DFT results

Compound; Symmetry; System; Theory; Surface energy [J/m2]
monoclinic PbCd4S5(010) surface; C2/m; 7.8 Å slab; MACE-MPA-0 (machine-learned potential); 0.3